Calculated properties

r2SCAN meta-GGA predicts that Ga3VTi4 in I4/mcm, tetragonal has an electric field gradient (EFG) Vzz at titanium nuclei of -0.82 ×10²¹ V/m², a quadrupole asymmetry parameter for titanium of 0.27, a magnitude of CQ(Ti) of 4.89 MHz, a highest ν_NQR(Ti) of 1.04 MHz, an electric field gradient (EFG) Vzz at vanadium nuclei of -3.70 ×10²¹ V/m² and a quadrupole asymmetry parameter for vanadium of 0.00. r2SCAN+U+rVV10 predicts that Cu(NH3)2CO3 in P21/c has an electric field gradient (EFG) Vzz at copper nuclei of -10.8 ×10²¹ V/m², a quadrupole asymmetry parameter for copper of 0.06, a magnitude of CQ(Cu) of 57.2 MHz, a highest ν_NQR(Cu) of 28.6 MHz, an electric field gradient (EFG) Vzz at carbon nuclei of 2.87 ×10²¹ V/m² and a quadrupole asymmetry parameter for carbon of 0.24.